Computed values

Crystal & Symmetry & System & Functional & Remark & Result \\
\hline
NiSi & Pmmn & Sb(Si), 1 in every 16 substituted & DFT-HSE06 & - & density of states within about 0.4 eV of the Fermi level 0.259 states/eV per atom \\
GaZnRh4Sc2 & P4/mmm & Rh(Sc)× (site 1 of 2), 32-site supercell & rev-vdW-DF2 & - & density of states within about 0.4 eV of the Fermi level 0.431 states/eV per atom \\
NiPt3La2Si4 & P-4m2 & Pt(La)×, 30-site supercell & DFT-r2SCAN & - & density of states within about 0.4 eV of the Fermi level 0.465 states/eV per atom \\
ordered HfS0.25SeTe0.75 & P1 & Va(Hf)× (next to 2 S and 4 Se), 24-site supercell & HSEsol & doubtful: the cell, or its vacuum, may be too small for this result & density of states within about 0.4 eV of the Fermi level 0.256 states/eV per atom \\
Mg9In4 & I4/m & neutral Mg vacancy (site 1 of 3), 39-atom cell & DFT-PBEsol & - & density of states within about 0.4 eV of the Fermi level 0.402 states/eV per atom \\
Al4In3AuBa2 & P-4m2 & - & HISS & - & density of states within about 0.4 eV of the Fermi level 0.262 states/eV per atom \\
RuCu3Al8 & Pm-3m & neutral Ru-on-Al antisite, 24-atom cell & DFT-HSE06 & - & density of states within about 0.4 eV of the Fermi level 0.345 states/eV per atom \\
IrFe7 & I4/mmm & Fe(Ir)×, 32-site supercell & DFT-r2SCAN & - & density of states within about 0.4 eV of the Fermi level 0.693 states/eV per atom; spin polarisation near the Fermi level -54.63 %; net spin moment of the cell 81.39 μB; largest spin moment on one atom 2.871 μB \\
Ir6Ti2B & Fm-3m & substitutional vanadium on the titanium site, 1 in every 8 substituted & DFT-r2SCAN & - & density of states within about 0.4 eV of the Fermi level 0.456 states/eV per atom \\
NiAs-type SnAu & - & Pd(Au), 1 in every 16 substituted & DFT-HSE06 & - & density of states within about 0.4 eV of the Fermi level 0.292 states/eV per atom \\
WP2 & Cmc21 & Sn substituting for P (4-fold site), 1 in 24 & DFT-r2SCAN & - & density of states within about 0.4 eV of the Fermi level 0.206 states/eV per atom \\
AlAg2TeSe4 & P1 & Ge(Al), 1 in every 4 substituted & GAM & - & density of states within about 0.4 eV of the Fermi level 0.403 states/eV per atom \\
In3GaS4Te2 & Cm & neutral S interstitial, 30-atom cell & DFT-HSE06 & - & density of states within about 0.4 eV of the Fermi level 0.005 states/eV per atom \\
NbPdSi & Pnma & Pt substituting for Pd, 1 in 8 & DFT-HSE06 & - & density of states within about 0.4 eV of the Fermi level 0.407 states/eV per atom \\
ordered Hf0.5Zr2.5Ru2 & P4/mmm & - & HSE12 & - & density of states within about 0.4 eV of the Fermi level 0.355 states/eV per atom \\
Sn3La4 & I-43d & Va(La)×, 28-site supercell & r2SCAN+SOC & - & density of states within about 0.4 eV of the Fermi level 0.651 states/eV per atom \\
CoYGe & P4/nmm & Ce(Y), 1 in every 8 substituted & PBEsol+SOC & - & density of states within about 0.4 eV of the Fermi level 1.057 states/eV per atom; net spin moment of the cell 2.772 μB; largest spin moment on one atom 0.444 μB; largest orbital moment on one atom, in size 0.034 μB \\
La6IrCoPt2 & R3 & - & vdW-DF2 & - & density of states within about 0.4 eV of the Fermi level 0.824 states/eV per atom \\
Al4Cu2Ir & Cmmm & Ag(Cu), 25% Ag doping & DFT-HSE06 & - & density of states within about 0.4 eV of the Fermi level 0.191 states/eV per atom \\
Pt3IrLa2Si4 & P-4m2 & La(Pt)× (4-fold site), 40-site supercell & DFT-PBEsol & - & density of states within about 0.4 eV of the Fermi level 0.460 states/eV per atom \\
Ta7YSe4 & C2/m & dopants close together & rev-vdW-DF2 & - & density of states within about 0.4 eV of the Fermi level 0.600 states/eV per atom \\
Mg2RhSn & P63/mmc & Ni substituting for Rh, 1 in 8 & r2SCAN+rVV10 & - & density of states within about 0.4 eV of the Fermi level 0.324 states/eV per atom \\
Zn3CuHf4 & P4/mmm & - & r2SCAN+SOC & - & density of states within about 0.4 eV of the Fermi level 0.685 states/eV per atom \\
InIr8La3 & R3m & - & DFT-HSE06 & - & density of states within about 0.4 eV of the Fermi level 0.741 states/eV per atom \\
MoAl5 & R-3c & Fe substituting for Al (next to 9 Al and 3 Mo), 3.33% Fe & DFT (LDA) & - & density of states within about 0.4 eV of the Fermi level 0.271 states/eV per atom; spin polarisation near the Fermi level -19.07 %; net spin moment of the cell 2.682 μB; largest spin moment on one atom 2.280 μB \\
Pt3TiCa2Si4 & P-4m2 & - & DFT-PBEsol & - & density of states within about 0.4 eV of the Fermi level 0.484 states/eV per atom \\
NiSr3 & P6_322 & - & DFT-r2SCAN & doubtful: the average over energy may be far from the value at the Fermi level itself, and can even change the other way & density of states within about 0.4 eV of the Fermi level 0.668 states/eV per atom \\
Al5Co6Ti & Cmmm & Al(Co)× (next to 7 Al and 1 Ti), 36-site supercell & HSE12s & doubtful: the cells may be in different spin or electronic states, so their differences needn't come from the stated change & density of states within about 0.4 eV of the Fermi level 0.353 states/eV per atom \\
Ba3Ge2Te6 & I4/mmm & N(i)×, 33-site supercell & MS-B86bl & doubtful: the average over energy may be far from the value at the Fermi level itself, and can even change the other way & density of states within about 0.4 eV of the Fermi level 0.291 states/eV per atom \\
Ca2LaAl9 & R-3m & Ba substituting for La, 1 in 4 & vdW-DF3-opt2 & - & density of states within about 0.4 eV of the Fermi level 0.449 states/eV per atom \\
Ga5Mg & C2/m & B(i)×, 36-site supercell & DFT (LDA) & - & density of states within about 0.4 eV of the Fermi level 0.359 states/eV per atom \\
Pb3Sn2Se5S & C2/m & - & DFT-PBEsol & - & density of states within about 0.4 eV of the Fermi level 0.322 states/eV per atom \\